Simulation summary

With rev-vdW-DF2, we obtain for the reaction CH* → C* + H* on Si-terminated hexagonal MoSi2(10-11) (remark: not checked against measurements) a reaction energy at infinite separation of the adsorbed species of 0.16 eV. With r²SCAN+rVV10//rev-vdW-DF2, we obtain for NH2* → NH* + H* on the Si-terminated NiSi2(111) surface (remark: not checked against measurements) a reaction energy at infinite separation of the adsorbed species of 1.06 eV.